First-principles data

Within r2SCAN, MgZn4S4Se (space group R3m) (+1% biaxial strain in the (0001) plane) is found to have a static dielectric constant κ of 8.
rhombohedral BaSrInRh3O8 (space group R3m, rhombohedral) was studied in PBEsol (remark: doubtful), where its static dielectric constant κ equals 12.
Within r2SCAN, rhombohedral Na7NbO6 (space group R3, rhombohedral) is found to have a static dielectric constant κ of 12.
Within r2SCAN, rhombohedral NaAgPbCdCl6 (space group R3, rhombohedral) is found to have a static dielectric constant κ of 11.
monoclinic RbTaSI4 (space group C2, monoclinic) was studied in PBEsol, where its static dielectric constant κ equals 10.
Ca4AsP11 (space group P1) was studied in PBEsol (remark: doubtful), where its static dielectric constant κ equals 22.
rhombohedral Sc2In2AlN5 (space group R3m, rhombohedral) (in the Sc2Ga2AlN5 lattice) was studied in r2SCAN, where its static dielectric constant κ equals 23.
rhombohedral MgCaO2 (space group R-3m, rhombohedral) (biaxially strained by -2.4% in the (0001) plane) was studied in PBEsol, where its static dielectric constant κ equals 12.
trigonal KPtO6I (space group P312, trigonal) (biaxially strained by -0.75% in the (11-20) plane) was studied in PBEsol, where its static dielectric constant κ equals 7.
hexagonal CaCdPH (space group P63mc, hexagonal) was studied in PBEsol+D3(BJ)-ATM, where its static dielectric constant κ equals 14.
tetragonal LuNa2GaS4 (space group I-4, tetragonal) was studied in r2SCAN, where its static dielectric constant κ equals 7.
monoclinic Cs2SrPb2Se2S2 (space group C2/m, monoclinic) was studied in r2SCAN, where its static dielectric constant κ equals 11.
trigonal LaZrPO6 (space group P312, trigonal) was studied in r2SCAN, where its static dielectric constant κ equals 22.
monoclinic Cs5H3F2 (space group C2/m, monoclinic) (biaxially strained by -1.2% in the (001) plane) was studied in PBEsol, where its static dielectric constant κ equals 10.
Be3HgS2Se2 (space group Fmm2) was studied in PBEsol, where its static dielectric constant κ equals 10.
Within r2SCAN, wurtz-stannite Ag2CdSiS4 (biaxially strained by +2.4% in the (010) plane, cell otherwise fixed) is found to have a static dielectric constant κ of 9.